Simulation summary

We ran rev-vdW-DF2 on HfTi2 (space group P-6m2) and found that its density of states N(E) averaged over approximately EF ± 0.2 eV is 1.126 states/eV per atom and its average Fermi velocity is 2.392 10⁵ m/s. When Ta2W3Mo4 (space group P-3m1) is calculated with AM05 (remark: doubtful), the density of states N(E) averaged over approximately EF ± 0.2 eV is 0.420 states/eV per atom.